Simulation summary

amorphous indium gallium zinc oxide with an atomic ratio of In:Ga:Zn = 3:1:2, In atom (neighbours O at 2.07, 2.09, 2.11, 2.18 and 2.21 Å; nearest metal In at 3.17 Å; 2.94 Å from the defect) at interstitial H (charge +1; as a hydroxyl; nearest metals Zn at 2.2 Å, Ga at 2.5 Å, In at 2.6 Å, In at 2.9 Å and In at 2.9 Å) by r2SCAN ΔSCF (remark: not checked against measurements; a learned potential made the glass; without the cell's charged background, about 0.2 eV higher per unit of positive charge) => core-level In 3d binding-energy shift (relative to its element's mean in the defect-free film) 0.04 eV
amorphous indium gallium zinc oxide with an atomic ratio of In:Ga:Zn = 2:1:1, In atom (with a share of the trapped electrons; neighbours O at 2.23, 2.23, 2.23 and 2.25 Å; nearest metal Zn at 2.68 Å; 2.15 Å from the defect) at an O vacancy holding one H (charge -1; as H on metal; the missing O was bonded to 2 In and 2 Zn; nearest metals Zn at 1.5 Å, In at 2.1 Å, In at 2.2 Å, Zn at 2.4 Å and In at 3.4 Å) by LAK ΔSCF on r2SCAN geometries (remark: not checked against measurements; a learned potential made the glass; it may ionize in a larger cell; metals trap two of the electrons, and in HSE06 such forms are almost never as stable as charge +1; without the cell's charged background, about 0.2 eV higher per unit of positive charge) => core-level In 3d binding-energy shift (relative to its element's mean in the defect-free film) -0.51 eV
low-density amorphous InGaZnO4 (5.24 g/cm³), random atom, defect-free by HSE06 ΔSCF on r2SCAN geometries (remark: not checked against measurements; a learned potential made the glass) => core-level In 3d binding-energy shift (relative to its element's mean in the defect-free film, mean over 16 sites) -0.04 eV, core-level In 3d binding-energy shift (relative to its element's mean in the defect-free film, lowest of 16 sites) -0.54 eV, core-level In 3d binding-energy shift (relative to its element's mean in the defect-free film, highest of 16 sites) 0.50 eV, scatter (1σ) of the core-level In 3d binding-energy shift (over 16 sites) 0.26 eV, core-level In 3d binding-energy shift (relative to its element's mean in the defect-free film, mean over the 7 sites where it's bonded to 5 O) -0.07 eV, core-level In 3d binding-energy shift (relative to its element's mean in the defect-free film, mean over the 7 sites where it's bonded to 6 O) -0.06 eV
c-In2O3, Te_O, charge 0, atom: In with 5 O at 2.05 to 2.57 Å and 1 Te at 2.52 Å, 2.5 Å from the defect by HSE06 ΔSCF on r2SCAN geometries (remark: such values missed their lab check, which had only other elements) => core-level In 3d binding-energy shift (relative to the same site in the perfect crystal) 0.14 eV, core-level In 3d binding-energy shift (relative to the mean over In's sites in the perfect crystal) 0.15 eV
amorphous oxide of In and Ga in the atomic ratio 3:1, In atom (neighbours O at 2.02, 2.11, 2.11 and 2.19 Å; nearest metal Ga at 3.07 Å; 2.5 Å from the defect) at an O vacancy (charge +2; the missing O was bonded to 3 In; nearest metals In at 2.3 Å, In at 2.5 Å, In at 2.6 Å, In at 2.6 Å and Ga at 3.5 Å) by r2SCAN ΔSCF (remark: not checked against measurements; a learned potential made the glass; without the cell's charged background, about 0.2 eV higher per unit of positive charge) => core-level In 3d binding-energy shift (relative to its element's mean in the defect-free film) 0.30 eV
amorphous oxide of In and Ga in the atomic ratio 1:2, In atom (with a share of the trapped electrons; neighbours O at 2.07, 2.13, 2.18 and 2.37 Å; nearest metal In at 2.88 Å; 2.19 Å from the defect) at an O vacancy holding one H (charge -1; as H on metal; the missing O was bonded to 4 In; nearest metals In at 2.0 Å, In at 2.1 Å, In at 2.2 Å, In at 2.8 Å and Ga at 3.3 Å) by HSE06 ΔSCF on r2SCAN geometries (remark: not checked against measurements; a learned potential made the glass; metals trap two of the electrons, and in HSE06 such forms are almost never as stable as charge +1; without the cell's charged background, about 0.2 eV higher per unit of positive charge) => core-level In 3d binding-energy shift (relative to its element's mean in the defect-free film) -0.46 eV
amorphous oxide of In and Zn in the atomic ratio 5:1, nearest metal to an H on metal at an O vacancy holding one H (charge +1) by r2SCAN ΔSCF (remark: not checked against measurements; a learned potential made the glass; without the cell's charged background, about 0.2 eV higher per unit of positive charge) => core-level In 3d binding-energy shift (relative to its element's mean in the defect-free film, mean over 4 sites where that is In) 0.25 eV, core-level In 3d binding-energy shift (relative to its element's mean in the defect-free film, lowest of 4 sites where that is In) -0.24 eV, core-level In 3d binding-energy shift (relative to its element's mean in the defect-free film, highest of 4 sites where that is In) 0.44 eV
amorphous indium gallium zinc oxide with an atomic ratio of In:Ga:Zn = 3:1:1, In atom (with a share of the trapped electrons; neighbours O at 2.13, 2.13 and 2.49 Å; nearest metal In at 2.95 Å; 2.92 Å from the defect) at interstitial H (charge -1; as a hydroxyl; nearest metals In at 2.7 Å, In at 2.7 Å, In at 2.9 Å, In at 3.0 Å and Ga at 3.0 Å) by r2SCAN ΔSCF (remark: not checked against measurements; a learned potential made the glass; metals trap two of the electrons, and in HSE06 such forms are almost never as stable as charge +1; without the cell's charged background, about 0.2 eV higher per unit of positive charge) => core-level In 3d binding-energy shift (relative to its element's mean in the defect-free film) -0.05 eV